Computed values

At the transition-state theory on optB88-vdW//r²SCAN+rVV10 (no better than guessing on published processes) level, the initial uptake of HfI4 after the inhibitor aniline (100 Pa; a layer with a one-molecule gap in each cell wherever it stays) on bare W(110) surface versus an amorphous Si3N4 surface with 4.3 NH2 per nm² and 4.3 NH per nm² (precursor at 10 Pa) (remark: r2SCAN+rVV10 missed its lab check on sticking probabilities; first steps on ideal surfaces, not a film's selectivity; one patch of a glass that a learned potential made; the slab has a lower form; this approach missed its lab check on selectivity; uptake on Si3N4 may be too high; uptake on W(110) may be too high) shows a decadic logarithm of the uptake rate ratio r(W(110))/r(Si3N4) at 150 °C of 0.0, a decadic logarithm of the uptake rate ratio r(W(110))/r(Si3N4) at 250 °C of 0.0 and a decadic logarithm of the uptake rate ratio r(W(110))/r(Si3N4) at 350 °C of 0.0.